Calculated properties

Formula	Symmetry	Theory	Lowest ω_opt(Γ) (< 0 if imaginary) [cm-1]
Mg2LuAs2	P-3m1	SOGGA	126.4